Task: estimate the r2SCAN+rVV10 result for chalcopyrite Sb₂SiZn.
Answer: highest mode slope 6.6 cm-1/GPa, highest mode Gruneisen parameter 1.14, least Gruneisen parameter of modes from 50 cm-1 -1.6 and bulk modulus 60 GPa